We ran PET-OMat-S (machine-learned potential) on PbSi7C8 in P3m1 and found that its shear modulus (Hill average) is 145.7 GPa, its Young's modulus (Hill average) is 344.9 GPa, its elastic constant C11 is 397.5 GPa, its elastic constant C12 is 86.10 GPa, its elastic constant C13 is 54.58 GPa and its elastic constant C33 is 450.4 GPa. We ran PET-OMat-S (machine-learned potential) on Al2Hf8C3N3 in P3m1 and found that its shear modulus (Hill average) is 119.9 GPa, its Young's modulus (Hill average) is 293.6 GPa, its elastic constant C11 is 345.3 GPa, its elastic constant C12 is 94.93 GPa, its elastic constant C13 is 101.7 GPa and its elastic constant C33 is 314.4 GPa.